DFT results

We ran r2SCAN+rVV10 on TlRuH2F8 (C2/m) and found that its nearest neighbours (H–F) is 0.95 Å, its nearest neighbours (Ru–F) is 1.87 Å and its nearest neighbours (Tl–F) is 2.81 Å.

When intermetallic Ca2Au2Hg3 (Cmmm) is calculated with DFT-r2SCAN, the nearest neighbours (Au–Au) is 2.77 Å, the nearest neighbours (Au–Hg) is 2.84 Å, the nearest neighbours (Hg–Hg) is 2.93 Å and the nearest neighbours (Ca–Au) is 3.05 Å.

We ran DFT-r2SCAN on scandium platinum silicide (Sc2Pt3Si2) (Pbam) and found that its nearest neighbours (Pt–Si) is 2.40 Å and its nearest neighbours (Sc–Si) is 2.82 Å.

We ran DFT-r2SCAN on intermetallic Hf4MnRh3 (P4/mmm) and found that its nearest neighbours (Hf–Mn) is 2.75 Å and its nearest neighbours (Hf–Rh) is 2.77 Å.